First-principles data

With rev-vdW-DF2, we obtain for the surface reaction cyclo[C(CCH<sub>3</sub>)CHCH(O)CHCH](ads) → cyclo[C(CCH<sub>2</sub>)CHCH(O)CHCH](ads) + H(ads) on Ru(10-11) a C-H separation at the saddle point for the dissociating bond of 1.53 Å, a magnitude of the imaginary vibrational wavenumber at the saddle point, slab kept rigid of 857 1/cm, a net adsorbate charge at the transition state from Bader analysis of -1.21 e and a zero-point energy correction to the forward activation energy of -0.10 eV.
With rev-vdW-DF2, we obtain for the CH<sub>3</sub>C(CH<sub>2</sub>)N + O → CH<sub>3</sub>C(CH)N + OH reaction with all species adsorbed on Mo(110) a C-H separation at the saddle point for the dissociating bond of 1.51 Å, a d<sub>TS</sub>(H-O), forming bond of 1.19 Å, a magnitude of the imaginary vibrational wavenumber at the saddle point, slab kept rigid of 1270 1/cm, a net adsorbate charge at the transition state from Bader analysis of -2.05 e and a zero-point energy correction to the forward activation energy of -0.11 eV.